[TASK] As vacancy near the Al2O3/Ga-terminated GaAs(001) interface, 1.7 Å into GaAs from interface 1 (cation-terminated top (001) face of GaAs, in contact with Al2O3) (remark: one site in one model; one charge is only metastable; the defect moves or rebonds away from this site; includes a wider rearrangement of the stack; a lower state of another sort isn't counted; the same calculation in HSE06 missed its lab check): +2/+1 trap level above the GaAs valence band edge = -0.29 eV